Simulation summary

## cubic Cr3Si (#225), +1.6% axial strain in the [001] direction
r²SCAN results
remark: doubtful
theoretical band gap: 0.00 eV
lab value: unstrained Cr3Si (A15, Pm-3n): band gap 0 eV (metallic, no gap)